Simulation summary

compound	space group	case	method	remark	result	experiment
GaMg6Sb	Pmm2, #25	-	r2SCAN	-	unit-cell parameter a 5.053 Å; unit-cell parameter b 6.207 Å; c lattice constant 5.505 Å	-
MgO	Pm-3n	-	HSE06@PBE	-	calculated Eg (direct) 4.447 eV	MgO (Fm-3m): band gap 7.6 eV
ordered In0.4Ga0.6As	R3m, #160	(11-20) facet, film thickness 4.1 Å	PBE	-	calculated energy gap 1.56 eV	In0.4Ga0.6As (alloy, F-43m): band gap 0.9 eV (polycrystal, direct, n-type, extrapolated to 0 K, optical absorption)
ordered Ge0.25Si0.75	C2/m, #12	(0 0 1) facet, 13.4 Å layer with hydrogen surface passivation	PBE	-	VBM depth below vacuum 4.74 eV	-
ordered MoTe1.5S0.5	Cm, #8	P on the Te site (site 3 of 6), doped with 8.33% phosphorus	rVV10	-	calculated energy gap between occupied and unoccupied states 0.000 eV	-
SnGeSSe	P2_1/m, #11	nanosheet, 2-layer slab	GLLB-SC	doubtful: the k-points may have missed a band edge, or a crossing of bands	calculated energy gap 1.54 eV	-
Ca2AsCl	P3m1	neutral Ca vacancy (4-fold site), under +1.5% of biaxial strain in the (0001) plane (on the ordered crystal's own axes), 36-atom cell	PBEsol	-	average outward relaxation of the first-neighbor shell around the defect -0.001 Å; largest host-atom relaxation distance 0.126 Å	-
W2Ti	Fmmm, #69	(1 0 0) facet, film thickness 4.8 Å	PBE	-	surface energy γ 3.02 J m-2	-
tetragonal barium dioxide	I4/mmm, #139	(0 0 1) facet, film thickness 10.1 Å	r2SCAN	-	VBM depth below vacuum 4.65 eV	-
Al2GaAs3	Imm2, #44	(0 1 0) facet, film thickness 18.3 Å	LDA	-	VBM depth below vacuum 5.32 eV	-
Co2Rh	-	slab cut parallel to the (001) plane, parent-cubic {110} orientation, with a thickness of about 12 Å	PBEsol	-	unit-cell parameter a 2.581 Å; unit-cell parameter b 3.539 Å; average nearest-neighbor distance 2.459 Å; z_max − z_min of the atomic positions 9.909 Å	-
Pb3S2Se	P-3m1, #164	neutral Se vacancy defect, 36-atom simulation cell	PBEsol	-	calculated energy gap between occupied and unoccupied states 0.167 eV	-
fluorite-type nickel disilicide	-	(1 1 1) facet, film thickness 6.2 Å	PET-OMat-S (machine-learned potential)	-	surface energy γ 1.14 J m-2	-
theta-aluminum(III) oxide	C2/m, #12	(1 0 0) facet, film thickness 22.9 Å	revPBE+D3(BJ)	-	calculated Eg (direct) 4.710 eV	bulk Al2O3 (α, R-3c): band gap 8.8 eV (direct)
MoW2TeS2Se3	-	nanosheet	PBEsol	doubtful	VBM depth below vacuum 5.42 eV	-
ordered Ge0.5Si0.5C	P3m1, #156	neutral C vacancy defect (next to 4 Ge), 32-atom simulation cell	PBE+D3(BJ)	doubtful	net μ_spin per cell 0.125 Bohr magnetons; largest local magnetic moment (spin contribution) 0.013 Bohr magnetons	-